Computed values

## amorphous Al2O3 with 7.2 OH per nm², band of the O-H stretch of OH bonded to two Al (the 3rd highest in wavenumber of 3 such; one mode per cell), 1.1 nm² cell
DFT-PBEsol results
remark: such values missed their lab check in r2SCAN+rVV10; one small patch, and a learned potential made the glass
harmonic normal-mode frequency: 3331 cm^-1